* aqueous [Cr(C2H3N3)(H2O)5]³⁺ ion, octahedral, quartet, ligand bound by 1 ring N, protonated at ring N; ligand, in any protonation state: 1,2,4-triazole: B3LYP-D4/C-PCM with 12 explicit outer waters mean bond length from Cr to the ligand's ring N 2.050 Å, mean bond length from Cr to water 1.995 Å, number of hydrogen bonds donated to the outer waters 10, number of hydrogen bonds accepted from the outer waters 1